Simulation summary

Crystal & Case & Method & Remark & RMS field spread σ$_{B}$ of the whole In, Ga and H EPR hyperfine pattern about its center of gravity [mT] & Residual In, Ga and H hyperfine-induced ESR width without the dominant nucleus (SD of the full spectrum about its centre) [mT] & Spin-density participation ratio normalised to a cell of about 170 atoms \\
\hline
non-crystalline InGaZnO$_{4}$ & O vacancy (charge +1; the missing O was bonded to 2 In, 1 Ga and 1 Zn; nearest metals In at 2.1 Å, In at 2.2 Å, Ga at 2.4 Å, Zn at 2.5 Å and In at 3.2 Å) & LAK on r²SCAN geometries & not checked against measurements; a learned potential made the glass; this form is never the stable one in HSE06 & 288.3 & 137.0 & 0.057 \\